Bi2O2(SO4) (space group C2/c, #15) / DFT (r2SCAN) / computed Eg 3.34 eV
ordered Hg0.75Zn0.25S (space group P-43m, #215) / GW (G0W0@r2SCAN) / computed Eg 0.93 eV
TeSe (space group P1, #1) / hybrid DFT (HSE06) / computed Eg 1.02 eV [experiment: Se0.5Te0.5 (alloy, P3121): optical gap = 0.75 eV (approximate, nominal composition, optical absorption)]
Cs3SbS3 (space group P213, #198) / hybrid DFT (HSE06) / computed Eg 3.53 eV